Simulation summary

Within r²SCAN, orthorhombic MnFePd2 [Cmmm, orthorhombic] is found to have a density of 9.41 g/cm³, a formation energy with respect to competing phases of 75 meV/atom, an atomization energy per atom of 4.29 eV per atom and a density of states at the Fermi level of 0.60 per eV per atom.
trigonal PtGaTaTe5 [P-3m1, trigonal] was studied in r2SCAN+rVV10 (remark: the magnetic order is undecided), where its magnetic moment equals 0.08 μB/atom.